DFT results

With DFT (r2SCAN), we obtain for tetragonal Lu3O4I (space group P4/mmm) an elastic stiffness c13 of 18.64 GPa, an elastic stiffness c33 of 74.57 GPa, an elastic stiffness c44 of 13.94 GPa and a νH of 0.270. With MACE-MPA-0+D3(BJ) (machine-learned potential), we obtain for hexagonal SbSeBr (space group P6_3mc) a ΔEf of -0.57 eV/atom. Calculations on hexagonal SrHOCl (space group P6_3mc) with DFT (r2SCAN) yield a calculated energy band gap of 5.68 eV. With PBEsol+DMFT, we obtain for tetragonal FeNiAu2 (space group P4mm) a largest persistent d-electron local moment in the paramagnet of 2.558 μ_B and a maximum instantaneous local moment of a d shell of 2.756 μ_B. With DFT (r2SCAN), we obtain for rhombohedral CdIn2SiO6 (space group R3) (+3% uniaxial strain along [0001]) an elastic strain energy of 6.488 meV per atom and a σ (uniaxial, tension positive) of 6.436 GPa. With AM05, we obtain for Ba5Ga5Cd (space group P-6m2) (remark: doubtful: it includes the strain energy of another functional's geometry) a ΔEf of -0.44 eV/atom. Calculations on tetragonal TiNbO4 (space group I-4m2) with DFT (r2SCAN) yield a unit cell dimension a of 3.906 Å, a unit-cell parameter c of 9.759 Å, a volumetric mass density of 4.569 g/cc, an average nearest-neighbour interatomic distance of 1.997 Å, a shortest O nearest-neighbour distance of 1.995 Å and a largest O–ligand distance in the first coordination shell of 2.031 Å. With DFT (PBEsol), we obtain for monoclinic WAsS5 (space group C2/c) a ΔEf of -0.14 eV/atom. Calculations on orthorhombic Au4MnGa (space group Cmmm) with MACE-MPA-0 (machine-learned potential) (remark: without LO-TO splitting) yield a top zone-centre optical mode of 184 cm^-1. With SG4, we obtain for trigonal MoTi2Se3Te3 (space group P3m1) (remark: doubtful: it includes the strain energy of another functional's geometry) a ΔEf of -0.72 eV/atom. Calculations on orthorhombic InAl5P6 (space group C222) (-2.25% biaxial strain in the (001) plane) with DFT (PBEsol) yield a conduction-band effective mass of 0.34 mₑ. With r²SCAN+rVV10, we obtain for orthorhombic ordered W0.5Mo0.5Se2 (space group Cmm2) a ΔEf of -0.67 eV/atom. Calculations on orthorhombic Cu6MgGe (space group Cmmm) (Cmmm order) with hybrid DFT (HSE06) (remark: doubtful: it includes the strain energy of another functional's geometry) yield a ΔEf of -0.04 eV/atom. Calculations on tetragonal PbSnTe2 (space group P4/mmm) with DFT (r2SCAN) yield a relative energy vs. Pmm2 ordering of 3.491 meV per atom. With rev-vdW-DF2, we obtain for orthorhombic SnBr2 (space group Pnma) (+1.5% uniaxial strain along [001]) a conduction-band effective mass of 0.55 mₑ. With MACE-MPA-0 (machine-learned potential), we obtain for tetragonal Y5Cu4Ga (space group P4/mmm) an atomic volume of 21.7 Å3/atom. Calculations on hexagonal ScHf3C2Te2 (space group P-6m2) with PET-MAD-S 1.6 (machine-learned potential) yield a ΔEf of -1.02 eV/atom. Calculations on TiIrCuAl5 (space group P3m1) (+3% biaxial strain in the (0001) plane) with MVS yield a calculated energy band gap of 0.00 eV. Calculations on hexagonal ScTiPd (space group P-62m) with DFT (r2SCAN) yield a density of states within about 0.2 eV of the Fermi energy of 0.793 states/eV per atom. With DFT (r2SCAN), we obtain for orthorhombic C3O2 (space group Cmce) (remark: doubtful) a hole conductivity effective mass (directional harmonic mean) of 2.761 mₑ. Calculations on Na6O2ClBr (space group Cmmm) with DFT (PBEsol) yield a compression modulus of 35 GPa. Calculations on rhombohedral InGa2Al3As6 (space group R3) with PET-MAD-S 1.6+D3(BJ) (machine-learned potential) yield a compression modulus of 67 GPa. Calculations on tetragonal Mn2NiMg3 (space group P4/mmm) with MACE-MPA-0 (machine-learned potential) yield an elastic stiffness c44 of 67.48 GPa, a νH of 0.257, a longitudinal sound speed in the polycrystalline material of 5.003 km s⁻¹, a vt (polycrystal) of 2.861 km s⁻¹ and a Debye temperature derived from elastic moduli of 373.6 K. With MACE-MPA-0 (machine-learned potential), we obtain for potarite (PdHg) (+1.5% shear strain between [100] and [001]) an elastic strain energy of 0.658 meV per atom and a tangential stress of 0.779 GPa.